GGA-PBEsol run on Sr2ZrTiO6 in I4/m (remark: doubtful) finished: average electron effective mass = 0.75 m₀
WC run on CdZn4S5 in R3m finished: average electron effective mass = 0.15 m₀
r²SCAN run on rhombohedral Al4C3 in R-3m finished: average electron effective mass = 0.35 m₀
r²SCAN run on Zn2Ge2AsP3 in C2 (remark: doubtful) finished: average electron effective mass = 0.23 m₀
GGA-PBEsol run on KScHf2O6 in Amm2 (remark: doubtful) finished: average electron effective mass = 2.27 m₀
GFN1-xTB (tight binding) run on W2MoS6, sheet, biaxial in-plane strain ε = +0.5% finished: average electron effective mass = 0.46 m₀
r²SCAN run on TaVMoO8 in Cm, -1.5% biaxial strain parallel to (100) finished: average electron effective mass = 1.22 m₀
revPBE+D3(BJ) run on AgBiSeTe in R3m (remark: doubtful: the k-points may have missed a band edge, or a crossing of bands) finished: average electron effective mass = 0.34 m₀
GGA-PBE run on SnSi5C6 in Cm, -3% biaxial strain in (001), no Poisson relaxation finished: average electron effective mass = 0.29 m₀
r²SCAN run on Mo2S3Se in P3m1, sheared by +1.2% between the [11-20] and [0001] axes (remark: doubtful) finished: average electron effective mass = 0.56 m₀
GGA-PBE run on BaPbTi2O6 in Pmm2 (remark: doubtful) finished: average electron effective mass = 0.70 m₀
PBE+D3(BJ) run on Ge3Si3N8 in Pm, -3% biaxial strain in the (001) plane, other dimensions held finished: average electron effective mass = 0.39 m₀
GGA-PBEsol run on MgSc2Se4 in Fd-3m, same cell size and shape as MgSc2S4 finished: average electron effective mass = 0.41 m₀
GGA-PBE run on In2GaAlO6 in P-6m2 finished: average electron effective mass = 0.24 m₀
PBE+D4+SOC run on CdZnSe2 in P-4m2 finished: average electron effective mass = 0.07 m₀
GLLB-SC run on CsCu2Cl3 in Cmcm, +4.5% biaxial strain parallel to (001) finished: average electron effective mass = 0.54 m₀